Rb2NbCl6 (Fm-3m), S substituting for Cl, 1 in 24; PBEsol+DMFT; largest lasting moment of a d shell in the paramagnet 0.919 μB; largest instantaneous moment of a d shell 1.601 μB
ferroelectric LiNbO3 (R3c); PBEsol+DMFT; largest lasting moment of a d shell in the paramagnet 0.047 μB; largest instantaneous moment of a d shell 1.359 μB
Ta3Ru (Pm-3n); PBEsol+DMFT; largest lasting moment of a d shell in the paramagnet 0.087 μB; largest instantaneous moment of a d shell 1.549 μB
tetragonal Fe2B (I4/mcm), substitutional oxygen on the boron site, 25% O; PBEsol+DMFT; largest lasting moment of a d shell in the paramagnet 1.571 μB; largest instantaneous moment of a d shell 2.267 μB